Formula	Symmetry	Case	Functional	Remark	Result
the gas-phase dissociative electron attachment e⁻ + Ni(CO)3(PH3) → Ni(CO)3⁻ + PH3	-	-	ωB97M-V//ωB97X-D3(BJ)	not checked against measurements; the double hybrid and the other functionals disagree	thermochemical threshold E$_{th}$(0 K) -0.03 eV
amorphous InGaZnO4	-	O atom (bonded to 3 In and 1 Zn at 1.99 to 2.38 Å), defect-free, quenched sample 6	DFT (r2SCAN)	such values missed their lab check; a learned potential made the glass	¹⁷O quadrupole coupling C_Q (eQV_zz/h) -2.98 MHz; electric-field-gradient (EFG) asymmetry η 0.34
gas-phase dissociative electron attachment e⁻ + Zn(OiPr)2 → Zn(OiPr) + OiPr⁻	-	-	r2SCAN-D4//ωB97X-D3(BJ)	not checked against measurements	thermochemical threshold E$_{th}$(0 K) 1.81 eV
amorphous In-Ga-Zn oxide (In:Ga:Zn = 10:1:1)	-	O atom (neighbours In at 2.11 Å (which has 5 O), In at 2.25 Å (6 O), In at 2.25 Å (5 O), In at 2.30 Å (5 O)), defect-free, quenched sample 4	r2SCAN ΔSCF	not checked against measurements; a learned potential made the glass	O 1s binding energy relative to the average for oxygen in the defect-free film 0.32 eV
beta-carborundum	-	Ag atom occupying a C lattice site (AgC), charge state +3, free-carrier scattering neglected	r2SCAN + T-matrix and Boltzmann transport	this method missed its lab check on dopants that give free carriers; the defect's scattering is probably a little low	κ$_L$ at 300 K with 1 × 10¹⁷ defects/cm³ 500 W/m·K; lattice thermal conductivity (LTC) with 1 × 10^18 defects/cm^3 at T = 300 K 484 W/m·K; phonon contribution to the thermal conductivity at 300 K with 1 × 10¹⁹ defects per cm³ 400 W/m·K; lattice contribution to the thermal conductivity at 300 K with 1 × 10²⁰ defects per cm³ 186 W/m·K
OH-terminated amorphous HfO$_2$ (6.7 OH nm⁻²)	-	H2O adsorbed on a full inhibitor layer of bis(dimethylamino)dimethylsilane (bound by SiMe2(NMe2)2 + H* → SiC4H12N* + C2H7N; 1.7 per nm²), supercell area of 1.19 nm²	HSE06-D3(BJ)//r2SCAN+rVV10	r2SCAN+rVV10 missed its lab check on layers' densities and losses; one patch of a glass that a learned potential made	molecular adsorption energy, E(surface + molecule) − E(surface) − E(molecule) -0.60 eV
vacuum-separated Hf$_{0.5}$Zr$_{0.5}$O$_2$ (111) slab containing 8 cation planes and constructed from the non-centrosymmetric orthorhombic structure (space group Pca2_1)	-	[001] polar axis, Hf and Zr on alternating atomic planes, coverage per 45 Å² of 1 OH⁻ (positive face) and 1 H⁺ (negative face)	r2SCAN+rVV10	not checked against measurements	Δd_7,8/d$_{bulk}$ (cation layers counted from the positive-polarization face) -0.4 %
Na + Rb system (two neutral atoms in free space)	-	zero of energy at infinitely separated atoms, lowest electronic state obtained	scalar-relativistic r2SCAN	not checked against measurements	pair potential V(r) at r = 3 Å -0.204 eV
HF adsorbed on GaAs(100)-(2×2), ending in As-S pairs	-	coverage 0.78 × 10¹⁴ cm⁻², molecular state	rev-vdW-DF2//r2SCAN+rVV10	not checked against measurements	adsorption energy (negative if bound) -0.35 eV
NH$_2$ adsorbed on Ir(111) with a precoverage of 7.8 NH nm⁻²	-	A = 1.03 nm²	RPBE//rev-vdW-DF2	the same calculation in rev-vdW-DF2 missed its lab check on clean surfaces	E$_f$ (vs. NH$_3$(g), H$_2$(g)) 0.77 eV; ΔE$_{ads}$ relative to the clean surface (positive = weaker adsorption) 0.69 eV
alpha-cristobalite SiO$_2$ (101) surface, single silanol coverage 4.9 /nm²	-	reaction O-SiMe3* + OH → O-SiMe2(CH2)* + H2O (hydrogen abstraction by a radical; following O-H* + SiMe3(NMe2) → O-SiMe3* + HNMe2; the grafted Si is bonded to one O of the surface), surface supercell of 1.63 nm²	rev-vdW-DF2//r2SCAN+rVV10	not checked against measurements	net reaction energy including product desorption, from separated reactants to separated products -0.89 eV; ΔE$_{rxn}$ from the separated reactants to the adsorbed products, prior to desorption -1.00 eV; E$_{des}$ of the gaseous product 0.11 eV
Ru(cyclo[CCHCHCHCHCH]) adsorbed on Ru(10-15)	-	-	rev-vdW-DF2	-	d$_{min}$(Ru_ads-Ru_surf) 2.47 Å; shortest interfacial C–Ru bond, adsorbate C to surface Ru 2.15 Å; Ru–C bond length in the adsorbate 2.08 Å; maximum C-C bond length within the adsorbate 1.45 Å
gas-phase reaction Mg(OMe)2 + NH3 → Mg(NH2)(OMe) + MeOH	-	-	r2SCAN-D4//PBE0-D3(BJ)	not checked against measurements; the saddle lies below the separated products; the reactants first form a complex; the barrier from the reactants' complex may be much higher	Δ‡H (one step, 298 K, from separated reactants) -41.7 kJ mol⁻¹
one Na atom on free-standing monolayer 1T-SnS2 with one S vacancy in the upper face	-	where it lands from above	r2SCAN+rVV10	-	Bader effective charge of Na, positive for electron loss 0.90 e; μ_Na (Hirshfeld) 0.01 μ_B; total magnetisation 1 μ_B; minimum Na–S distance 2.80 Å
freestanding ZrO$_2$ thin film with (111) surfaces and 5 cation layers derived from the cubic P$\bar{4}$3m structure	-	at +3% biaxial strain, bare, held to its symmetry	r2SCAN+rVV10	not checked against measurements; keeps its phase only while its symmetry is held	cation Bader charge averaged over cation layer 1 (layer 1 at the positive polar face) 2.67 e; cation Bader charge averaged over cation layer 2 (layer 1 at the positive polar face) 2.70 e; cation Bader charge averaged over cation layer 3 (layer 1 at the positive polar face) 2.70 e; cation Bader charge averaged over cation layer 4 (layer 1 at the positive polar face) 2.70 e; cation Bader charge averaged over cation layer 5 (layer 1 at the positive polar face) 2.66 e
alpha-aluminium oxide	R$\bar{3}$c, rhombohedral	V_O, defects of charge +2 at 1×10²⁰ cm⁻³, 300 K, single-mode relaxation time approximation, no scattering by free electrons or holes	HSE06 (partly with r2SCAN force constants) + T-matrix and Boltzmann transport	the same calculation in r2SCAN missed its lab check on dopants that give free carriers; the defect's scattering is probably a little low; a lower structure may have been missed; this charge state may not be the stable one	phonon frequency at 50% cumulative lattice thermal conductivity 4.4 THz; phonon mean free path (MFP) at which cumulative κ reaches 50% of the total 57 nm
the gas-phase dissociation WHF5 → WHF4 + F	-	-	B2GP-PLYP-D3(BJ)//ωB97X-D3(BJ)	not checked against measurements	bond cleavage energy at 0 K 4.33 eV
hydrogen interstitial (H_i) in amorphous In-Zn oxide with In:Zn = 1:1	-	Fermi level at the conduction band minimum (CBM), statistics over 28 possible electron trap sites	DD-PBE0	a learned potential made the glass	percentage of sites with q = +1 as the lowest-energy charge state 100 %
anatase (titanium(IV) oxide)	-	Mn atom occupying a Ti lattice site (MnTi), lowest-energy structure taken separately for each charge	hybrid DFT (HSE06)	not checked against measurements	V$_{rel}$ (q = 0) -3.9 Å³
B11 TiAu	-	geometry optimized at the r²SCAN level	HSE06 + Boltzmann transport with a constant mean free path	the same calculation in r2SCAN missed its lab check; so anisotropic that a polycrystal's value can lie far from the mean	low-field ordinary Hall constant at 295 K for a field applied along the a direction (positive if hole-like) 1.31 ×10⁻¹⁰ m³/C; low-field ordinary Hall coefficient R$_H$ at 295 K for B ∥ c 1.73 ×10⁻¹⁰ m³/C; low-field ordinary Hall constant at 295 K, averaged over field directions (positive if hole-like) 1.45 ×10⁻¹⁰ m³/C
the gas-phase abstraction Ru(C2H5)Cp(CO)2 + CH3 → Ru(CH3CH)Cp(CO)2 + CH4	-	-	ωB97X-D3(BJ)	-	ΔS$_{rxn}$ at 298 K and 1 bar 4.8 J/(mol K); change in zero-point energy on reaction 1.9 kJ mol⁻¹
CH$_2$OH* → CH$_2$* + OH* step on the Si-terminated IrSi(011) surface, indexed with b < a < c	-	-	r2SCAN+rVV10//rev-vdW-DF2	the same calculation in rev-vdW-DF2 missed its lab check	transition-state energy relative to the adsorbed reactant 0.10 eV
c-elemental silicon	-	B on a lattice site (BSi), growth conditions chosen to minimise the dopant's formation energy, chemical potentials of -0.06 eV (B) and 0 eV (Si) referenced to the elements	r2SCAN with HSE06 band edges	not checked against measurements	formation energy (charge -1, Fermi level at VBM) 1.34 eV; E$_{form}$ (E$_F$ at midgap) 0.77 eV
single Mg atom on freestanding 1T-SnS$_2$ monolayer with two S vacancies at nearest sites on opposite faces	-	-	RPBE on r2SCAN+rVV10 geometries	the same calculation in r2SCAN+rVV10 missed its lab check; may not be converged	penetration transition-state energy vs. free atom -0.72 eV; E$_{TS}$ for penetration vs. adatom on the pristine sheet 1.02 eV
reaction Ta(N(CH3)2)5(NH)* → Ta(N(CH3)2)5* + NH* on N-terminated ε-TaN(10-11)	-	-	RPBE//rev-vdW-DF2	this method puts whole depositions too far uphill	reaction energy for separately adsorbed reactants and products -0.84 eV
gas-phase reaction NbCl4(OMe) → NbCl4 + OMe	-	-	ωB97M-V//PBE0-D3(BJ)	not checked against measurements; unsure, as CCSD(T) disagrees	BDE_298 302.7 kJ mol⁻¹; ΔG$_{rxn}$ at 298 K and 1 bar 252 kJ mol⁻¹; ΔG$_{rxn}$ at 500 K and 1 bar 216 kJ mol⁻¹; ΔG$_{rxn}$ at 700 K and 1 bar 181 kJ mol⁻¹
the gas-phase dissociative ionization e⁻ + GaBr3(PMe3) → GaBr2(PMe3) + Br⁺ + 2 e⁻	-	-	r2SCAN-D4//ωB97X-D3(BJ)	not checked against measurements	thermochemical threshold E$_{th}$(0 K) 15.62 eV
two-step thermal ALD of PtSi on the Si termination of PtSi(011) (axis convention b < a < c) with the Pt(CH$_2$CHCH$_2$)$_2$ half-cycle followed by the SiH$_4$ half-cycle	-	doses: 10 Pa for 2 s then 100 Pa for 10 s, with 5 s purges	a mean-field microkinetic model on r2SCAN+rVV10//rev-vdW-DF2 (worse than guessing on published processes)	this model missed its lab check; growth from the precursor alone may be false; the model has no sink for the precursor's carbon, so any that stays limits growth; saturation is unsure, as dense layers rebuild the surface; no growth of PtSi; that may be false, as this functional puts deposition too far uphill	net per-cycle Pt growth at 100 °C 0.00 atoms/nm²; net per-cycle Si growth at 100 °C 0.00 atoms/nm²
Cu	Fm-3m	step along [010] on the (100) surface, unreconstructed, one layer high, from the vicinal (401) surface with terraces 7.1 Å wide	LDA on rescaled PBEsol geometries	such dipoles came out smaller than the few measured ones	step dipole moment per repeat unit (positive when it reduces the work function) 0.102 D
Si$_{0.5}$Ge$_{0.5}$(100)(2×1) with one H per dimer atom	-	etch step (*Ge)(*GeH)(*Si)SiH + H2O(g) → (*Ge)(*GeH)(*Si)Si(OH) + H2(g) (H2O replacing H), initial first coordination shell of one Si: H, Si, Ge and Ge at 1.49, 2.36, 2.40 and 2.45 Å respectively, in-plane cell area 1.22 nm²	ωB97M-V//r2SCAN+rVV10	not checked against measurements; one random arrangement of the alloy	adsorption energy of the unreacted molecule (negative = exothermic) -0.26 eV; reaction energy ΔE = E(separated products) − E(separated reactants) -0.55 eV; ΔE$_{rxn}$ (separated reactants → adsorbed products, before desorption) -0.65 eV; desorption energy (E$_{des}$) of the gas-phase product 0.10 eV
non-crystalline Si$_4$O$_5$N$_2$	-	reaction Si-O + HF → Si-F + H-O of one molecule with one Si-O bond, single typical site: bond length 1.62 Å, Si under attack with 4 O neighbors, departing O with 2 Si neighbors and a bond angle of 131°	r2SCAN on r2SCAN+rVV10 geometries	not checked against measurements; a learned potential made the glass	E(pre-reaction complex) − E(empty glass) − E(free molecule) -0.36 eV
Cu substituting for Al at the Σ5 (310)[001] symmetric tilt grain boundary in L12 Al3Sc	-	1.89 solute atoms per nm²	r2SCAN + Landauer transport	this method missed its lab check on pure metals' clean boundaries; may not be converged	change in specific resistance relative to the clean grain boundary 0.13 fΩ m²; Sharvin-corrected specific resistance 1.92 fΩ m²; R̄ 52.6 %; specific Landauer conductance (per unit area) 0.2741 ×10¹⁵ S/m²